First-principles data

According to HISS, near-interface V_O, amorphous SiO2 on 1L MoS2 (2-coordinated site (all Si) in amorphous SiO2, 5.5 Å away from interface 2) (remark: one site in one model; one charge is only metastable; the same calculation in HSE06 missed its lab check) has a (+1/0) charge transition level above the VBM of monolayer MoS2 of -1.65 eV.